crystal & space group & case & theory & remark & result \\
\hline
macedonite (TiPbO3) & - & substitutional silicon on the titanium site, with the pure elements as reservoirs & rev-vdW-DF2 with HSE06 band edges & not checked against measurements & formation energy with Fermi level in mid gap 2.12 eV; most stable charge with Fermi level in mid gap 0.00 e \\
HfZrO4 & P21 & Na on Zr's site, an ordered alloy & r²SCAN with HSE06 band edges + a polaron self-interaction correction & a charge may not be stable; the host's gap may be too narrow; the carriers probably lie mostly on the host's atoms & transition level above valence band (-1/-2) 1.31 eV; transition level below conduction band (-1/-2) 4.39 eV; transition level above valence band (-2/-3) 1.40 eV; transition level below conduction band (-2/-3) 4.31 eV \\
β-Si3N4 & - & silicon–silicon complex (Si_N–Si_N), charge 0, on the N site with 3 Si at 1.73 Å, atom: Si with 4 N at 1.74 to 1.76 Å, 3.6 Å from the defect & PBEsol ΔSCF on r²SCAN geometries & such values missed their lab check; the frozen core may make Si's shifts 10 to 20% too large & core-level Si 2p binding-energy shift (relative to the perfect crystal) 0.20 eV \\
the gas-phase dissociation BMe(NMe3)⁺ → B(NMe3)⁺ + CH3 & - & - & ωB97M-V//ωB97X-D3(BJ) & not checked against measurements & dissociation energy at 0 K 3.40 eV \\
amorphous SiOCN with 11% H (modelled as Si40O40N18C10H14) & - & reaction Si-O + H2 → Si-H + H-O of one molecule with one Si-O bond, at one 1.63 Å bond picked as typical, with the attacked Si bonded to 2 O, 1 N and 1 C, and the leaving O to 2 Si at an angle of 126° to the bond & r²SCAN on r²SCAN+rVV10 geometries & not checked against measurements; the glass is a bond-switching model & energy of the molecule beside the bond before it reacts (relative to the free gas and the empty glass) -0.03 eV \\
AuCu3-type YIn3 & Pm-3m & - & r²SCAN with spin–orbit coupling & not checked against measurements & squared Drude plasma energy 41.8 eV² \\
amorphous multicomponent oxide with In, Ga and Zn cations in a mole ratio of 2:1:1 & - & O atom (neighbours Ga at 1.84 Å (which has 3 O), In at 2.13 Å (6 O), In at 2.15 Å (6 O); 3.07 Å from the defect) at an O vacancy (charge 0; the missing O was bonded to 1 In, 1 Ga and 1 Zn; nearest metals Zn at 1.5 Å, Ga at 1.7 Å, In at 2.1 Å, Ga at 2.9 Å and Zn at 3.5 Å) & r²SCAN with a full core hole & such values missed their lab check; a learned potential made the glass & shift of the onset of the O K-edge absorption (relative to the same atom without the defect) -0.42 eV; shift of the centroid of the O K-edge absorption (relative to the same atom without the defect) 0.13 eV \\
Be-doped rocksalt AlN with 6.25% cation substitution and charge-compensating vacancies on 2.08% of the nitrogen sites & - & stress-free, one quasi-random Al45Be3N47 cell & r²SCAN+rVV10 & - & volume per cation site 16.35 Å³ \\
bare Mo(110) & - & GaCl3 adsorbed on a full inhibitor layer of butanethiol (bound by BuSH → C4H9S* + ½ H2; 5.9 per nm²), less one molecule per cell,, 1.54 nm² cell & r²SCAN+rVV10 & - & shortest distance from the molecule's Ga to an inhibitor's H 2.10 Å; height of the precursor's Ga above the undisturbed layer's top heavy atom 1.7 Å; net Bader charge of the adsorbed molecule -0.08 e \\
Re & #194 & In on Re's site at the I2 stacking fault on (0001) & r2SCAN & not checked against measurements; the reference site may not be converged & segregation energy (on the site nearest the fault plane, negative if bound) -0.086 eV; segregation energy (on the lowest site near the fault, negative if bound) -0.087 eV \\
amorphous In-Ga-Zn oxide (In:Ga:Zn = 5:1:3) & - & Zn atom (bonded to 4 O; 2.37 Å from the defect) at interstitial H (charge +1; as a hydroxyl; nearest metals Zn at 2.4 Å, In at 2.5 Å, In at 2.8 Å, In at 3.0 Å and In at 3.1 Å) & r2SCAN & such values missed their lab check; a learned potential made the glass & quadrupole coupling C_Q of ⁶⁷Zn 3.9 MHz; field-gradient asymmetry η 0.88 \\
ordered Ga0.125Al0.875N & #8 & chromium interstitial, an ordered alloy, in the growth that favours it most, with chemical potentials relative to the elements of -0.46 eV for Cr & r²SCAN with HSE06 band edges & a lower state may be missing; an unsure finite-size correction; not checked against measurements & formation energy with Fermi level at valence band top (charge +4) -0.15 eV; formation energy with Fermi level at valence band top (charge +3) -0.57 eV; formation energy with Fermi level at valence band top (charge +2) 1.37 eV; formation energy with Fermi level in mid gap 6.60 eV \\
vapor-phase ligand metathesis of Al(CH3)2Cl with Zn(C2H5)2 giving Al(C2H5)(CH3)Cl and Zn(C2H5)(CH3) & - & - & r²SCAN-D4//ωB97X-D3(BJ) & not checked against measurements & reaction enthalpy at 298 K -2.4 kJ/mol \\
amorphous InGaO_x (In/Ga = 3/1) & - & In atom (neighbours O at 2.12, 2.15, 2.15, 2.27 and 2.38 Å; H at 1.80 Å; nearest metal In at 3.30 Å; 1.8 Å from the defect) at interstitial H (charge -1; as H on metal; nearest metals In at 1.8 Å, In at 1.9 Å, Ga at 2.8 Å, Ga at 3.2 Å and In at 3.5 Å) & HSE06 on r²SCAN geometries & such values missed their lab check, which had only other elements; a learned potential made the glass; usually not the lowest form at this charge & quadrupole coupling C_Q of ¹¹⁵In -194 MHz; field-gradient asymmetry η 0.87 \\
wurtzite-type Ga0.75Sc0.25N with charge-balanced vacancy concentrations of 4.17% on the cation sublattice and 4.17% on the N sublattice & - & stress-free, one quasi-random Ga34Sc12N46 cell & PBEsol & not checked against measurements & electromechanical coupling kt² 2.2 % \\
the aqueous reaction H2O2 + SiH(OH)(SiH3)2 → H2O + SiH(OH)(SiH3)(OSiH3) & - & undissociated molecules at 1 mol/L in pure water, no explicit solvent & DLPNO-CCSD(T)/CBS//B3LYP-D4 plus ωB97M-V/SMD solvation & checked against only a few measurements & Gibbs energy of reaction at 25 °C -536.5 kJ/mol \\